When Ti3Co5Al2 in P4/mmm (+1.2% biaxial strain in the (001) plane) is calculated with DFT-r2SCAN (remark: doubtful), the net magnetic moment μ is 0.32 μB/atom.